DFT results

sinoite (disilicon dinitride oxide), defect pair of an oxygen vacancy and hydrogen at an interstitial site (V_O–H_i), charge -2, spin 1/2, about C1 symmetry, nucleus: H with 1 Si at 1.56 Å, part of the defect, 1.56 Å from the atom with the most spin
functional: HSE06 hybrid DFT
weakest principal component of the ¹H hyperfine interaction: -13.8 MHz
middle principal ¹H HFC value by magnitude: -19.4 MHz
largest-magnitude eigenvalue of A(¹H): -27.4 MHz

oxygen-deficient Al-doped rutile TiO2 (2 Ti-site Al and 1 O vacancy in 8 f.u.), min-energy config. found, (100) film, +2% biaxial strain, SG P1, ideal rutile axes, monodomain, 0 K, const. strain
functional: GGA-PBEsol
remark: the same calculation in r2SCAN+rVV10 missed its lab check; the cell is polar, so this may be a frozen ferroelectric's response; undoped rutile TiO2 comes out much too soft
average static dielectric constant: 52.9
out-of-plane ε(0): 28.5
static εr (E ∥ a): 28.5
static permittivity εb: 31.2
static k value in the c direction: 99.1

layered hexagonal (held flat) AlN with Sc on 41.7% of the cation sites, with the dopants confined to every second basal plane, stress-free, Al28Sc20N48 cell
functional: HSE06 on r²SCAN+rVV10 geometries
remark: not checked against measurements
valence-band-edge shift from the wurtzite phase, referenced to the anions: 1.36 eV
CBM offset from the wurtzite phase with alignment at the anions: -0.01 eV

reaction Ni(Me-amd)2(g) + 2/3 Si3H8(g) → NiSi2(s) + 2 CH3NC(CH3)NCH2(g) + 11/3 H2(g), Me-amd: N,N'-dimethylacetamidinate
functional: RPBE//rev-vdW-DF2
remark: this method missed its lab check, putting depositions too far uphill
electronic energy change of the reaction, ΔE: 0.38 eV
Gibbs free energy change at 200 °C for gaseous reactants and products each at 1 bar: -2.30 eV
Gibbs free energy change at 300 °C for gaseous reactants and products each at 1 bar: -2.77 eV
Gibbs free energy change at 400 °C for gaseous reactants and products each at 1 bar: -3.25 eV

reactant complex of the gas-phase reaction Mo(cyclo[CH2CHCHCHCHCHCH])(CO)2 + Si(OH)2(OSiH3)2 → MoH(cyclo[CH2CHCHCHCHCHCH])(OSi(OH)(OSiH3)2)(CO)2, singlet; second reactant: a molecular model of a geminal silanol; surface modeled: silica
functional: ωB97M-V//ωB97X-D3(BJ)
remark: not checked against measurements
enthalpy minus the summed enthalpies of the isolated reactants, all at 298 K: -119.5 kJ/mol

gas-phase reaction Si(CH2tBu)(OMe)3 → Si(OMe)3 + CH2tBu
functional: a collision-limit estimate on r²SCAN-D4//PBE0-D3(BJ)
remark: not checked against measurements
upper limit of log10 k∞ (k∞ in s⁻¹) at 200 °C: -18.7
upper limit of log10 k∞ (k∞ in s⁻¹) at 300 °C: -11.8
upper limit of log10 k∞ (k∞ in s⁻¹) at 400 °C: -6.9

BaTiO3 with the perovskite structure, (111) film clamped to the lattice of SrRuO3, space group R3m, pseudocubic axes a ≤ b ≤ c, single domain at 0 K and fixed strain
functional: DFT-LDA
remark: the same calculation in r2SCAN+rVV10 missed its lab check; seems to include a switch that may be irreversible; the cell is polar, so this may be a frozen ferroelectric's response; r2SCAN+rVV10 missed a lab check of how strain shifts anatase's soft mode
induced out-of-plane polarisation at a field of 1 MV/cm, in the softer sense: 47.56 μC/cm2
stored energy density U (E = 1 MV/cm, out of plane, softer polarity): 3.80 J/cm³

molybdenum hemicarbide in Pbcn, Cu dissolved, element-rich limits at μi = μi(pure element) or where a vacancy formation energy reaches zero, other compounds neglected
functional: RPBE on r²SCAN geometries
remark: the same calculation in r2SCAN missed its lab check
activation energy for Mo-vacancy-mediated diffusion at equilibrium under Mo-rich conditions, referenced to the most stable site: 4.93 eV
C-rich equilibrium activation enthalpy of diffusion via V_Mo, with its most stable site as the zero of energy: 4.65 eV

amorphous HfO2 with 6.7 OH per 100 Å² of surface, reaction O-[C3H9Si]* + Ru(EtCp)2 → O-Ru(EtCp)* + [C3H9Si]EtCp (Ru(EtCp)2 = bis(ethylcyclopentadienyl)ruthenium) at a full inhibitor layer of (dimethylamino)trimethylsilane (bound by SiMe3(NMe2) + H* → SiC3H9* + C2H7N; 2.5 per nm²), less one molecule per cell,, A = 1.19 nm² per cell
functional: HSE06-D3(BJ)//r²SCAN+rVV10
remark: not checked against measurements; one patch of a glass that a learned potential made
reaction energy before product desorption, relative to the separated reactants: 3.03 eV
overall reaction energy, separated reactants to separated products: 3.53 eV

non-crystalline Al2O3 on (11-20)-oriented ZnO, Al atom (bonded to 4 O at 1.77 to 1.81 Å; 5.6 Å into the amorphous Al2O3 from the interface) in a stack
functional: HSE06 hybrid DFT
remark: one small model of the interface
IAO atomic charge of aluminum in the electronic ground state: 1.35 e

an isolated pair of neutral F and Hf atoms, lowest electronic state found, head-on collision, by centre-of-mass energy
functional: scalar-relativistic PBE0
remark: not checked against measurements; lacks spin-orbit coupling, which matters here
r_min(E = 1 eV): 1.385 Å
r_min(E = 3 eV): 1.348 Å
r_min(E = 10 eV): 1.255 Å
r_min(E = 30 eV): 1.103 Å
r_min(E = 100 eV): 0.886 Å

dissociative ionization of gaseous Ru(PH3) to Ru + PH3⁺ + 2 e⁻ by electron impact
functional: CCSD(T)//ωB97X-D3(BJ)
remark: not checked against measurements; a species has a lower, rearranged form; an atom's spin-orbit lowering may be too small
thermochemical threshold at 0 K: 10.96 eV

cobalt metal in P63/mmc, cleavage fracture on a (0001) plane decorated with Mo_Co substitutional defects, Mo areal density 4.78 nm⁻², i.e. 1 per 4 in-plane primitive cells, uncharged cell, interlayer spacing 1.98 Å at the cut
functional: GGA-PBEsol
cohesive stress at a rigid separation of 2.2 Å: 6.47 GPa

one Pt atom on free-standing pristine graphene, at 4% biaxial tension
functional: rev-vdW-DF2 on r²SCAN+rVV10 geometries
remark: the same calculation in r2SCAN+rVV10 missed its lab check
maximum binding energy over all sites, relative to the free atom (positive = bound): 2.13 eV
energy at the penetration transition state, referenced to the free atom: 4.67 eV

m-ZrO2 (110) slab in vacuum (P21/c, 8 cation layers), exchange of one O for 2 F on both faces, 3 per face per 39 Å² cell
functional: one-shot HSE06 on r²SCAN+rVV10 orbitals and geometries
remark: this method missed its lab check; the k-mesh can miss a band edge
ionization energy from the bulk VBM averaged over both surfaces: 10.45 eV

Ru-doped Σ27(115)[1-10] STGB in fcc Cu, one segregated atom for every 1.00 nm² of boundary
functional: r2SCAN meta-GGA
remark: only its sign was checked against measurements
Rice-Wang ΔW_sep per solute, most favorable free-surface site on either side of the fracture (< 0 embrittling): 0.20 eV
change in ideal work of separation per area, solute in its most stable free-surface site on either side: 0.03 J m-2